{"formula": "orthorhombic Pt2Ti3Si3", "sg": "Cmcm", "xc": "r2SCAN", "volume-normalized absorption cross section of a small nanosphere in water (400–700 nm) [μm²/μm³]": 14, "volume-normalized absorption cross section of a small nanosphere in water (700–1350 nm) [μm²/μm³]": 4.8}
{"formula": "orthorhombic CuLaCaSi3", "sg": "Fmmm", "xc": "r2SCAN", "volume-normalized absorption cross section of a small nanosphere in water (400–700 nm) [μm²/μm³]": 13, "volume-normalized absorption cross section of a small nanosphere in water (700–1350 nm) [μm²/μm³]": 5.5}